When ordered Bi2Se0.5Te2.5 (Imm2) is calculated with DFT (LDA), the density of states within about 0.2 eV of the Fermi energy is 0.637 states/eV per atom.

When ZrTaPt8 (Cmmm) is calculated with DFT-PBEsol, the density of states within about 0.2 eV of the Fermi energy is 1.047 states/eV per atom.

When Ta2Se3 (P21/m) (-1.5% (001) biaxial strain) is calculated with HISS, the density of states within about 0.2 eV of the Fermi energy is 0.270 states/eV per atom, the elastic strain energy is 4.439 meV/atom and the ⟨σ∥⟩ (tension positive) is -2.031 GPa.

We ran DFT (r2SCAN) on AgCu (R-3m) (uniaxial ε_[0001] = +1.5%, ε⊥ = 0) and found that its density of states within about 0.2 eV of the Fermi energy is 0.274 states/eV per atom, its mean carrier speed at the Fermi energy is 12.84 10⁵ m/s, its elastic strain energy is 1.907 meV/atom and its stress along the uniaxial loading direction (positive for tension) is 3.077 GPa.

When WTi2O6 (P-31m) is calculated with SCAN, the density of states within about 0.2 eV of the Fermi energy is 0.333 states/eV per atom, the spin polarization ratio near the Fermi energy is 84.49 % and the largest local spin magnetic moment μ_spin is 1.135 Bohr magnetons.

We ran MS-PBEl on h-ditungsten trinitride and found that its density of states within about 0.2 eV of the Fermi energy is 0.371 states/eV per atom.

When Co2Al3 (P-3m1) is calculated with MS2, the density of states within about 0.2 eV of the Fermi energy is 0.785 states/eV per atom.

We ran DFT (r2SCAN) on ScHfCoNi (F-43m) (shear strain of +2.25% between the [001] and [110] directions) and found that its density of states within about 0.2 eV of the Fermi energy is 0.796 states/eV per atom, its mean carrier speed at the Fermi energy is 4.197 10⁵ m/s, its elastic strain energy is 1.285 meV/atom and its tangential stress is 1.238 GPa.